Calculated properties

Formula  Space group  Functional  Result
rhombohedral Gd$_{6}$UO$_{12}$  -  r²SCAN  field gradient Vzz (Gd) -20.8 ×10²¹ V/m²; field gradient's asymmetry (Gd) 0.36; quadrupole coupling size (Gd) 639 MHz; highest NQR line (Gd) 326 MHz
Ti$_{2}$Nb$_{5}$Mo  I4/mmm  r²SCAN  field gradient Vzz (Ti) 0.51 ×10²¹ V/m²; field gradient's asymmetry (Ti) 0.00; quadrupole coupling size (Ti) 3.02 MHz; highest NQR line (Ti) 0.648 MHz; field gradient Vzz (Mo) -1.23 ×10²¹ V/m²; field gradient's asymmetry (Mo) 0.00
BaAuH$_{2}$  P2$_{1}$/c  r²SCAN  field gradient Vzz (Ba) -4.28 ×10²¹ V/m²; field gradient's asymmetry (Ba) 0.82; quadrupole coupling size (Ba) 24.4 MHz; highest NQR line (Ba) 13.5 MHz
La$_{2}$CuZn$_{4}$Ga$_{3}$  P-4m2  r²SCAN  field gradient Vzz (La) 6.00 ×10²¹ V/m²; field gradient's asymmetry (La) 0.50; quadrupole coupling size (La) 29.9 MHz; highest NQR line (La) 6.23 MHz; field gradient Vzz (Cu) -0.37 ×10²¹ V/m²; field gradient's asymmetry (Cu) 0.00
Fr2TlScBr6  Fm-3m  r2SCAN+rVV10  field gradient Vzz (Fr) 0.00 ×10²¹ V/m²; field gradient Vzz (Tl) 0.00 ×10²¹ V/m²; field gradient Vzz (Sc) 0.00 ×10²¹ V/m²; field gradient Vzz (Br) 13.2 ×10²¹ V/m²; field gradient's asymmetry (Br) 0.00; quadrupole coupling size (Br) 98.7 MHz
FeSbO$_{2}$  R-3m  r2SCAN+U  field gradient Vzz (Fe) -3.66 ×10²¹ V/m²; field gradient's asymmetry (Fe) 0.00; field gradient Vzz (Sb) 25.0 ×10²¹ V/m²; field gradient's asymmetry (Sb) 0.00; quadrupole coupling size (Sb) 329 MHz; highest NQR line (Sb) 98.6 MHz
CeCoIn$_{5}$  P4/mmm  r²SCAN  field gradient Vzz (Co) 0.61 ×10²¹ V/m²; field gradient's asymmetry (Co) 0.00; quadrupole coupling size (Co) 6.14 MHz; highest NQR line (Co) 1.32 MHz
Na$_{4}$GeS$_{4}$  P-42$_{1}$c  r²SCAN  field gradient Vzz (Na) -0.82 ×10²¹ V/m²; field gradient's asymmetry (Na) 0.42; quadrupole coupling size (Na) 2.07 MHz; highest NQR line (Na) 1.06 MHz; field gradient Vzz (Ge) 1.05 ×10²¹ V/m²; field gradient's asymmetry (Ge) 0.00
Ba$_{2}$Y(CO$_{3}$)$_{2}$F$_{3}$  Pbcn  r²SCAN  field gradient Vzz (C) 2.96 ×10²¹ V/m²; field gradient's asymmetry (C) 0.10
Ba$_{3}$MgSn$_{2}$O$_{9}$  P-3m1  r²SCAN  field gradient Vzz (Mg) -0.13 ×10²¹ V/m²; field gradient's asymmetry (Mg) 0.00; quadrupole coupling size (Mg) 0.615 MHz; highest NQR line (Mg) 0.184 MHz; field gradient Vzz (Sn) -0.25 ×10²¹ V/m²; field gradient's asymmetry (Sn) 0.00
Ta$_{2}$NbGe$_{6}$  C222  r²SCAN  field gradient Vzz (Ta) 4.89 ×10²¹ V/m²; field gradient's asymmetry (Ta) 0.48; quadrupole coupling size (Ta) 375 MHz; highest NQR line (Ta) 78.4 MHz; field gradient Vzz (Nb) 1.62 ×10²¹ V/m²; field gradient's asymmetry (Nb) 0.27
Y$_{2}$Ir$_{3}$ZnGa$_{4}$  P-4m2  r²SCAN  field gradient Vzz (Y) 6.39 ×10²¹ V/m²; field gradient's asymmetry (Y) 0.04; field gradient Vzz (Zn) 3.91 ×10²¹ V/m²; field gradient's asymmetry (Zn) 0.00; quadrupole coupling size (Zn) 11.5 MHz; highest NQR line (Zn) 3.46 MHz
LaZrPd$_{2}$Sb$_{2}$  P-3m1  r²SCAN  field gradient Vzz (La) -4.83 ×10²¹ V/m²; field gradient's asymmetry (La) 0.02; quadrupole coupling size (La) 24.0 MHz; highest NQR line (La) 5.15 MHz; field gradient Vzz (Zr) -0.49 ×10²¹ V/m²; field gradient's asymmetry (Zr) 0.03
ZnMnAsO$_{6}$  P-31c  r2SCAN+U  field gradient Vzz (O) -7.10 ×10²¹ V/m²; field gradient's asymmetry (O) 0.72; quadrupole coupling size (O) 4.40 MHz; highest NQR line (O) 1.22 MHz
Na$_{3}$WO$_{4}$Cl  P4/nmm  r²SCAN  field gradient Vzz (W) -11.5 ×10²¹ V/m²; field gradient's asymmetry (W) 0.00; field gradient Vzz (O) 1.40 ×10²¹ V/m²; field gradient's asymmetry (O) 0.91; quadrupole coupling size (O) 0.865 MHz; highest NQR line (O) 0.232 MHz
ScPSe3S  P-1  r2SCAN+rVV10  field gradient Vzz (S) 16.5 ×10²¹ V/m²; field gradient's asymmetry (S) 0.14; quadrupole coupling size (S) 27.7 MHz; highest NQR line (S) 13.9 MHz